DFT results

CH₃CH₂I* → CH₃CHI* + H* on Ru(0001) precovered with 0.6 cymene nm⁻², 1.59 nm² cell, cymene: p-cymene
functional: harmonic transition-state theory on r²SCAN+rVV10//rev-vdW-DF2
remark: the same calculation in rev-vdW-DF2 missed its lab check on clean surfaces' barriers; any barrier to entering the layer is left out; only an estimate, as no saddle converged; further bonds break past the saddle
log10(reaction probability per collision from the gas) at 300 °C, site blocking by the layer ignored: -1.7

CH₃CH₂I* → CH₂CH₂I* + H* on Mo(110) precovered with 5.3 I/nm², 1.12 nm² cell
functional: harmonic transition-state theory on r²SCAN+rVV10//rev-vdW-DF2
remark: the same calculation in rev-vdW-DF2 missed its lab check on clean surfaces' barriers; the barrier may be too high, as the path starts above the reactants' lowest state; any barrier to entering the layer is left out; the saddle is mainly another motion than the bond's breaking; further bonds break past the saddle
log10(reaction probability per collision from the gas) at 300 °C, site blocking by the layer ignored: -1.5